PBEsol run on (100) YRh2B2C surface (I4/mmm, #139), 7.5 Å thick film finished: electronic density of states near the Fermi level (within about 0.2 eV) = 0.346 states/eV per atom
vdW-DF-cx run on AgBiSBr2 (Cmcm, #63), P_S defect, 1 out of 6 (remark: doubtful: it includes the strain energy of another functional's geometry) finished: energy of substitution = 1.51 eV
PBEsol run on Mg6Bi2N (Fm-3m) finished: wavenumber of the lowest-lying optical phonon at the Brillouin zone centre (negative if imaginary) = 69.98 cm-1
r2SCAN+D3(BJ) run on Ag7Al (C2/m, #12), neutral Al_Ag defect (next to 12 Ag), periodic cell with 32 atoms finished: electronic density of states near the Fermi level (within about 0.4 eV) = 0.274 states/eV per atom
HSE06 run on (100) SrRhGa3 surface (I4mm, #107), 13.0 Å thick film finished: calculated band-gap energy = 0.00 eV
r2SCAN+D4 run on (100) LaInO surface (P4/nmm, #129), 4.0 Å thick film (remark: doubtful) finished: electronic density of states near the Fermi level (within about 0.2 eV) = 0.526 states/eV per atom
r2SCAN+D3(BJ) run on ScInS3 (Cc, #9), Cl_S defect (next to 2 In and 1 Sc), 1 out of 18 (remark: doubtful) finished: net magnetic moment of the simulation cell (spin only) = 0.185 μ_B, largest local spin magnetic moment μ_spin = 0.025 μ_B
HSE06 run on La8GeSe7 (I4/mmm, #139), neutral H_i defect, 32-atom cell, chemical potentials of the pure elements (remark: doubtful: it includes the strain energy of another functional's geometry) finished: defect formation energy = -0.06 eV